crystal, system, theory, remark, density of atomic contacts across the interface between film-side N and electrode-side Hf [per nm²], shortest N(film)–Hf(electrode) distance [Å], mean contact distance d(N_film–Hf_electrode) [Å], density of atomic contacts across the interface between film-side Al and electrode-side Hf [per nm²], shortest Al(film)–Hf(electrode) distance [Å], mean contact distance d(Al_film–Hf_electrode) [Å]
a shorted capacitor of wurtzite Al0.67Sc0.33N (0001) between Hf(0001) electrodes, "8 cation planes thick, ordered alloy with zigzag chains of the rarer cation, hcp Hf strained to fit the film, single domain, at the interface that the polarization points toward", r2SCAN+rVV10, not checked against measurements; an interface reacted; the film reconstructed here, 25.3, 2.21, 2.31, 21.7, 2.91, 2.95